Compound & Space group & Case & Theory & Remark & Result \\
\hline
TiAu$_{2}$ & I4/mmm & Pt dopant on a Ti site ($\mathrm{Pt_{Ti}}$), 1 of 9 replaced & PBEsol+DMFT & - & largest lasting moment of a d shell in the paramagnet 0.454 μB; largest instantaneous moment of a d shell 1.683 μB \\
RbBeCl$_{3}$ & Cmc2$_{1}$ & (010)-oriented surface, d$_{slab}$ = 6.9 Å & DFT-HSE06 & - & electron affinity 1.1 eV \\
Sr3Cr2O8 & C2 & (100) surface, 12.9 Å film & DFT-PBEsol & - & net magnetic moment 0.2 μB per atom \\
ordered SrHf$_{0.75}$Ti$_{0.25}$O$_{3}$ & P$\bar{1}$ & N dopant on an O site ($\mathrm{N_{O}}$) (site 5 of 6), 1 of 24 replaced & Hartree-Fock & - & net spin moment of the cell 1 μB; largest spin moment on one atom 0.786 μB \\
ScHfRuIr & Imm2 & - & PET-OMat-S (machine-learned potential) & - & volume 17 Å³ per atom \\
NbVS$_{5}$ & P2$_{1}$/m & freestanding sheet, 1-layer-thick film & r²SCAN+D3(BJ) & - & cleavage energy 0.5 J/m² \\
fergusonite LaNbO$_{4}$ & C2/c & K dopant on a La site ($\mathrm{K_{La}}$), 1 of 4 replaced & DD-RSH-CAM & - & calculated gap between filled and empty levels 0.000 eV; net spin moment of the cell 2 μB; largest spin moment on one atom 0.582 μB \\
BaAsF & C2/m & (010)-oriented surface, d$_{slab}$ = 4.5 Å & DFT-HSE06 & doubtful & calculated smallest direct gap 0.312 eV \\